Simulation summary

Calculations on Gd15TiSi8O40 (space group P1) with r2SCAN yield a density of 6.61 g/cm3, an energy relative to the most stable decomposition products of 13 meV atom⁻¹ and an E_coh of 6.91 eV per atom.

With r2SCAN, we obtain for AgBi2O6 (space group C2/m, monoclinic) a density of 8.21 g/cm3, an energy relative to the most stable decomposition products of 163 meV atom⁻¹, an E_coh of 3.33 eV per atom and a N(E_F) of 0.07 per eV per atom.

Calculations on YNi6Ge6 (space group P6/mmm) with r2SCAN yield a density of 8.19 g/cm3, an energy relative to the most stable decomposition products of 89 meV atom⁻¹, an E_coh of 4.60 eV per atom and a N(E_F) of 0.35 per eV per atom.

With r2SCAN, we obtain for Cr2SnO6 (space group P4_2/mnm, tetragonal) a density of 5.71 g/cm3, an energy relative to the most stable decomposition products of 74 meV atom⁻¹, an E_coh of 5.04 eV per atom and a N(E_F) of 0.10 per eV per atom.